| compound | symmetry | functional | remark | hole mass (harmonic mean over directions) [m_e] |
|---|---|---|---|---|
| Sn2SeSC2N2F2 | Pmn21, No. 31 | rev-vdW-DF2 | doubtful | 1.156 |
| hafnium disulfide | R-3m, No. 166 | r²SCAN+D3(BJ) | - | 0.777 |
| AcZn2VN4 | I-42m, No. 121 | BEEF-vdW | - | 0.712 |
| K3F2Br | Immm, No. 71 | rev-vdW-DF2 | doubtful | 1.536 |